{"compound": "hydroxylated α-Al2O3(0001), with 15.3 bridging OH per nm²", "system": "reaction O-H* + (O)2MoF4* → (O)3MoF3* + HF (later ligand exchange; following O-H* + MoF6 → O-MoF5* + HF and then O-H* + O-MoF5* → (O)2MoF4* + HF; the grafted Mo is bonded to two O and one OH of the surface), 1.37 nm² cell", "method": "r2SCAN+rVV10", "Bader charge of reacting O (TS) [e]": -1.44, "Bader charge of reacting H (TS) [e]": 0.68, "Bader charge of reacting Mo (TS) [e]": 3.00, "Bader charge of reacting F (TS) [e]": -0.75}
{"compound": "Mo", "space_group": "Im-3m", "system": "Cl trapped at a vacancy", "method": "PBEsol on rescaled r2SCAN geometries", "remark": "not checked against measurements", "log10 of the vacancy concentration per host atom required to trap 50% of the Cl at 100 °C": -83.5, "log10 of the vacancy concentration per host atom required to trap 50% of the Cl at 400 °C": -46.6, "log10 of the vacancy concentration per host atom required to trap 50% of the Cl at 800 °C": -29.5}
{"compound": "alpha-cristobalite SiO2 (101) surface carrying 4.9 × 10¹⁴ NH2/cm²", "system": "band of the free N-H stretch of weakly hydrogen-bonded NH2 bonded to Hf and Si (one mode per cell) at the reacting site after the step N-H* + Hf(NEtMe)4 → N-Hf(NEtMe)3* + HNEtMe, lateral cell size 1.6 nm²", "method": "rev-vdW-DF2", "remark": "one of several forms of this termination; the product may have lower forms", "mean bond distance of the stretching bonds [Å]": 1.030}
{"compound": "Br-adsorbed Cu(100) (θ = 3.9 Br/nm², initially adsorbate-free surface)", "system": "removal of one surface atom as CuBr(g), lateral cell area of 1.01 nm²", "method": "r2SCAN+rVV10", "remark": "not checked against measurements; an upper bound", "ΔE_removal at the most favorable site found, with any ligands drawn from the surface [eV]": 4.71}